[HSE06 ΔSCF on r²SCAN geometries] amorphous In-Ga-Zn oxide (In:Ga:Zn = 1:4:1), Zn atom (neighbours O at 1.95, 1.97, 2.06 and 2.08 Å; nearest metal Ga at 3.05 Å; 3.1 Å from the defect) at an O vacancy (charge +2; the missing O was bonded to 1 In, 1 Ga and 1 Zn; nearest metals Ga at 2.0 Å, Zn at 2.3 Å, In at 2.8 Å, Ga at 3.1 Å and Zn at 3.1 Å) (remark: not checked against measurements; a learned potential made the glass; includes a lasting rearrangement of the glass; without the cell's charged background, about 0.2 eV higher per unit of positive charge): core-electron binding energy shift ΔCEBE of Zn 2p from the Zn mean in the defect-free film = 0.53 eV
[r²SCAN on HSE06 geometries] rutile (titanium dioxide), Pd substituting for Ti, charge -2, spin 1, about D2h symmetry: sum of O atomic spin populations = 0.48 electrons, sum of Pd atomic spin populations = 1.24 electrons, sum of Ti atomic spin populations = 0.28 electrons
[ωB97M-V//ωB97X-D3(BJ)] the gas-phase ligand exchange Ti(CH3)2Cp2 + Si2H6 → TiH(CH3)Cp2 + CH3SiH2SiH3 (remark: not checked against measurements): ΔH‡(298 K) relative to separated reactants on the singlet surface = 127.7 kJ/mol
[r²SCAN+rVV10//rev-vdW-DF2] Al(N(CH3)2)2(CH3O) adsorbed on Al-terminated D023-ZrAl3(110) (remark: the same calculation in rev-vdW-DF2 missed its lab check on binding energies): harmonic Gibbs free energy of adsorption at 10 Pa and 200 °C = -1.93 eV, harmonic Gibbs free energy of adsorption at 10 Pa and 300 °C = -1.58 eV, harmonic Gibbs free energy of adsorption at 10 Pa and 400 °C = -1.23 eV
[HSE06] rutile SnO2 (P42/mnm), Re on Sn's site, charge +2, spin 1/2, about D2h symmetry, nucleus: O with 3 Sn at 2.05 to 2.10 Å, 3.78 Å from the atom with the most spin, mean of 4 alike: ¹⁷O HFC principal value Aii (lowest in magnitude) = -6.28 MHz, principal component of A(¹⁷O) with the second-largest magnitude = -6.45 MHz, ¹⁷O A-tensor eigenvalue of largest magnitude = -11.9 MHz, core spin-polarisation contribution to A_iso(¹⁷O) = 1.33 MHz
[G0W0@ωB97X-D3(BJ)//ωB97X-D3(BJ)] gaseous TeO2Cl, name: chlorodioxotellurium (remark: not checked against measurements): binding energy of occupied level 7, counted from the highest, with levels of like energy grouped = 13.3 eV, binding energy of occupied level 8, counted from the highest, with levels of like energy grouped = 13.4 eV, binding energy of occupied level 9, counted from the highest, with levels of like energy grouped = 13.7 eV, binding energy of occupied level 10, counted from the highest, with levels of like energy grouped = 14.5 eV, binding energy of occupied level 11, counted from the highest, with levels of like energy grouped = 14.9 eV, binding energy of occupied level 12, counted from the highest, with levels of like energy grouped = 15.1 eV
[optB88-vdW//rev-vdW-DF2] the reaction HCOOH* → CHOH* + O* on Ir(211) precovered with 1.6 (Cp) per nm², 1.82 nm² cell (remark: the same calculation in rev-vdW-DF2 missed its lab check on clean surfaces' barriers; the clean surface's cell may differ in width): difference in gas-referenced transition-state energy between the covered and clean surfaces (covered − clean) = -0.02 eV
[r²SCAN ΔSCF on r²SCAN+rVV10 geometries] O(2×2)/Ru(0001) surface with hcp-site O at 1/4 ML coverage, Si atom (in Cl3Si; bonded to 3 Cl, and to O of the surface) of the adsorbed product of the step Si2Cl6 → SiCl3* + SiCl3* (SiCl3 = trichlorosilyl), coverage 0.99 per nm² (remark: its lab check passed, but had no case like this; the product may have lower forms): Si 2p3/2 BE (vs. EF, one-point calibration to experiment) = 102.44 eV
[RPBE//rev-vdW-DF2] reaction Rh(EtCp)(chd)* + O* → Rh(EtCp)* + cyclo[CH(O)CHCH2CH2CHCH]* on Rh(211) precovered with 7.9 O per nm², 1.78 nm² cell, chd: 1,3-cyclohexadiene (remark: the layer rearranges into a higher form than its reference, and a lower one may exist; an adsorbate's ring lies on the surface, and has nearly left its metal; the barrier may be too high, as the path starts above the reactants' lowest state; the barrier may be too low, as DFT didn't follow the whole path; DFT didn't follow the whole path): ΔE‡ from the separately adsorbed reactants = 2.98 eV
[rev-vdW-DF2] reaction CHC* → CH* + C* on Sc/Si-terminated ScSi(010) (axes c < a < b) (remark: this method missed its lab check): energy barrier for the surface reaction from the adsorbed initial state = 1.71 eV
[r2SCAN] ordered Ga₀.₂₅Al₀.₇₅P (P-43m), interstitial C, an ordered alloy: net atomic charge of C from Bader analysis, defect charge state +2 = -2.06 e, net atomic charge of C from Bader analysis, defect charge state +1 = -2.11 e, net atomic charge of C from Bader analysis, defect charge state 0 = -2.15 e, net atomic charge of C from Bader analysis, defect charge state -1 = -2.60 e, net atomic charge of C from Bader analysis, defect charge state -2 = -2.59 e
[r2SCAN] 4H-silicon carbide (P6₃mc), Sc substituting for Si paired with O substituting for C, in its lowest form at each charge (remark: not checked against measurements): P_min (q = 0), lowest principal value of the elastic dipole tensor Pij (P > 0 for expansion) = 7.6 eV, second-largest principal component of the elastic dipole tensor for charge state 0 (positive if the defect expands the lattice) = 10.2 eV, largest principal value of the elastic dipole tensor in charge state 0 (positive for lattice expansion) = 24.2 eV
[harmonic transition-state theory on r²SCAN+rVV10//rev-vdW-DF2] the reaction RhCl(CO)2* → Rh(CO)2* + Cl* on Si-terminated MnP-type RhSi(011) (axes b < a < c) precovered with 20.2 Rh per nm², 1.58 nm² cell (remark: the same calculation in rev-vdW-DF2 missed its lab check on clean surfaces' barriers; the surface itself rearranges; an adsorbed state may be short-lived; it may split as it lands; may be too fast, as any rise to the separated fragments isn't counted): log10 of the forward rate constant in s⁻¹ at 200 °C = 11.8, log10 of the forward rate constant in s⁻¹ at 300 °C = 11.8, log10 of the forward rate constant in s⁻¹ at 400 °C = 11.8
[r²SCAN with HSE06 band edges] rhombohedral barium titanate, Ru substituting for Ba (remark: a further charge may be stable; the carriers may be the host's own; a charge may not be stable): q_min (lowest stable charge state) = -2 e
[r2SCAN] barium fluoride (Fm-3m), fluorite-type structure, in tension along [111], other stresses relaxed (remark: not checked against measurements): engineering strain corresponding to the ideal tensile strength = 15 %
[optB86b-vdW on r²SCAN geometries] Ti₂AlC (P6₃/mmc), Cd substituting for C (remark: not checked against measurements): Cd impurity formation energy, referenced to bulk Cd and diamond = 7.76 eV
[r2SCAN] amorphous oxide of In and Zn in the atomic ratio 1:5, 12 O atoms (those within 4 Å of the defect) at an O vacancy (charge +2; the missing O was bonded to 4 Zn; nearest metals Zn at 1.7 Å, Zn at 2.4 Å, Zn at 2.7 Å, Zn at 2.9 Å and In at 3.1 Å) (remark: not checked against measurements; a learned potential made the glass; includes a lasting rearrangement of the glass; without the cell's charged background, about 0.2 eV higher per unit of positive charge): site-averaged initial-state O 1s CLBE shift relative to the same sites without the defect = 0.14 eV
[r²SCAN+rVV10] clean (100) surface of TiN, reaction SiH3(NiPr2) → SiH3* + NiPr2* (dissociative adsorption), 1.16 nm² cell (remark: not checked against measurements): reaction energy relative to the separated reactants, product at the best site found = -1.30 eV
[a mean-field microkinetic model on optB88-vdW//rev-vdW-DF2 (worse than guessing on published processes)] thermal ALD of CuAl on Al/Cu-terminated η2-CuAl(001) (axes b < c < a) from Cu(hfac)(vtms), then Al(C2H5)3, doses: 10 Pa for 2 s then 100 Pa for 10 s, with 5 s purges, hfac: hexafluoroacetylacetonate, vtms: vinyltrimethylsilane, SiC5H12 (remark: this model missed its lab check; the precursor already loosens a ligand as it lands; the model has no sink for the precursor's carbon, so any that stays limits growth; saturation is unsure, as dense layers rebuild the surface; no growth of CuAl, with solid C favoured; that may be false, as this functional puts deposition too far uphill; the co-reactant alone keeps depositing its own metal): net Al growth per cycle at 400 °C = 0.0076 atoms/nm², net Cu growth per cycle at 400 °C = 0.00 atoms/nm²
[r2SCAN] amorphous In-Zn oxide (In:Zn = 1:3), O atom (bonded to 3 In and 1 Zn; 3.82 Å from the defect) at an O vacancy holding one H (charge -1; as H on metal; the missing O was bonded to 1 In and 3 Zn; nearest metals Zn at 1.9 Å, Zn at 2.1 Å, Zn at 2.1 Å, In at 2.2 Å and Zn at 3.1 Å) (remark: not checked against measurements; a learned potential made the glass; it may ionize in a larger cell; metals trap two of the electrons, and in HSE06 such forms are almost never as stable as charge +1; without the cell's charged background, about 0.2 eV higher per unit of positive charge; with the core hole its sign may differ): initial-state O 1s core-level binding energy shift relative to the O average in the defect-free film = 0.09 eV, initial-state chemical shift of the O 1s XPS binding energy from the same atom's defect-free value = -0.21 eV
[DD-PBE0 + transition-state theory with r²SCAN prefactors] O_i in a-Ga-Zn-O (Ga:Zn = 5:1), mean over sites (remark: a learned potential made the glass; not checked against measurements; it may sooner change its charge at most sites; a lower hop is often missed): log10 of the per-second rate at which the O–O bond moves to another pair of O by its lowest-barrier path, charge state 0, at 100 °C = -7.5, log10 of the per-second rate at which the O–O bond moves to another pair of O by its lowest-barrier path, charge state 0, at 250 °C = -1.6, log10 of the per-second rate at which the O–O bond moves to another pair of O by its lowest-barrier path, charge state 0, at 400 °C = 1.7
[r2SCAN] diamond-cubic germanium, Sb substitutional paired with a S substitutional, at the measured lattice, charge +1: q_Bader(Ge) averaged over 3 atoms 2.7 Å from the defect center = 0.25 e, q_Bader(Ge) averaged over 3 atoms 3.8 Å from the defect center = -0.02 e, q_Bader(Ge) averaged over 5 atoms 4.0 Å from the defect center = 0.00 e, q_Bader(Ge) averaged over 3 atoms 4.4 Å from the defect center = 0.03 e, q_Bader(Ge) averaged over 3 atoms 5.1 Å from the defect center = 0.01 e
[HSE06] stibnite antimony trisulfide (Pnma), C substituting for S, on the 4c site with 3 Sb neighbours at a mean 2.72 Å (remark: an unsure finite-size correction): charge-state transition level (+6/+2) referenced to the VBM = 0.68 eV, charge-state transition level (+6/+2) under the CBM = 1.16 eV
[PBEsol on rescaled r²SCAN geometries] vanadium carbide (Fm-3m), brittle cleavage parallel to the (100) crystallographic plane, cut between atomic planes 2.07 Å apart, with V and C outermost on both sides (remark: not checked against measurements): relaxed cleavage energy (sum over both faces, 1×1 cell) = 3.03 J m-2, rigid W_sep (both faces together, unrelaxed) = 3.85 J m-2, σ_max of the rigid traction–separation curve (estimated at the r²SCAN peak position) = 35.6 GPa
[optB88-vdW//rev-vdW-DF2] reaction SiH3N(CH3)2* → N(CH3)2* + SiH3* on Ru/Si-terminated CsCl-type RuSi(110) precovered with 4.1 N(CH3)2 per nm², 0.97 nm² cell (remark: the same calculation in rev-vdW-DF2 missed its lab check on clean surfaces' barriers; the saddle has no imaginary mode on a rigid slab; the surface itself rearranges; the layer rearranges into a higher form than its reference, and a lower one may exist; further bonds break past the saddle): transition-state energy referenced to the vapor-phase reactant = 0.76 eV, difference in gas-referenced transition-state energy between the covered and clean surfaces (covered − clean) = 1.68 eV
[r2SCAN] zinc-blende Si₀.₅Ge₀.₅, Tc substituting for Si, an ordered alloy, in its lowest form at each charge (remark: one charge would lose its carrier to a band; not checked against measurements): charge-state transition level (+1/0) referenced to the VBM = -0.10 eV, d(ET − EV)/dp, +1/0 level = -12 meV/GPa, d(EC − ET)/dp, +1/0 level = -5 meV/GPa
[r2SCAN] ruthenium aluminide (Pm-3m), In substituting for Ru: partial charge on indium from Bader analysis = -0.32 e, atomic magnetic moment of indium = 0 Bohr magnetons, relaxation volume = 7.8 Å³, d_min(In-Al) = 2.77 angstrom, d_min(In-Ru) = 2.90 angstrom
[HSE06] m-zirconia, O-site vacancy paired with La substituting for Zr, charge 0, spin 1/2, on the O site with 3 Zr at a mean 2.09 Å, about C1 symmetry, nucleus: O with 4 Zr at 2.15 to 2.33 Å, 2.15 Å from the atom with the most spin: ¹⁷O isotropic hyperfine coupling constant = -9.62 MHz, ¹⁷O anisotropic HFCC A_aniso (A∥ = A_iso + 2A_aniso) = -4.64 MHz, e²qQ/h for ¹⁷O = 0.49 MHz, ηQ = 0.62, spin-up minus spin-down electron count in the atom's Voronoi cell = 0.079 electrons, s-projected spin magnetization within the atom's PAW sphere = 0.001 electrons
[HISS] wurtzite aluminum nitride (P6₃mc), P substituting for Al, net spin 1 μB at charge +1 and 0 μB at charge 0, in a metastable form at charge +1 (remark: one charge is never the lowest (negative U); such values missed their lab check): vertical emission energy for radiative capture of an electron by the defect in charge state +1 = 1.09 eV, vertical photoionization energy for electron emission from charge state 0 = 4.52 eV, vertical transition energy for radiative hole capture, initial charge state 0 = 2.10 eV, vertical optical ionization energy, hole to the valence band, initial charge state +1 = 5.53 eV
[LAK on r²SCAN geometries] amorphous In₂O₃ (a-In₂O₃), O atom (neighbours In at 2.14 Å (which has 5 O), In at 2.15 Å (6 O), In at 2.21 Å (5 O), In at 2.38 Å (6 O); 2.42 Å from the defect) at an O vacancy (charge 0; the missing O was bonded to 4 In; nearest metals In at 2.0 Å, In at 2.2 Å, In at 2.5 Å, In at 2.5 Å and In at 3.4 Å) (remark: such values missed their lab check; a learned potential made the glass; it may ionize in a larger cell): nuclear quadrupole coupling constant C_Q of ¹⁷O = 2.39 MHz, asymmetry parameter η of the electric field gradient tensor = 0.47
[PBEsol on r²SCAN geometries] purple plague (Fm-3m), Zr diffusion via vacancies, on Al's site, paired with a vacancy of Al (remark: not checked against measurements): solute–vacancy binding enthalpy at 0 K (positive when the pair is bound) = 0.24 eV
[r²SCAN with semicore states] amorphous In-Ga-Zn oxide (In:Ga:Zn = 1:3:2), O atom (bonded to 1 In, 2 Ga and 1 Zn at 1.85 to 2.42 Å), defect-free, quenched sample 8 (remark: such values missed their lab check; a learned potential made the glass): nuclear quadrupole coupling constant C_Q of ¹⁷O = 2.97 MHz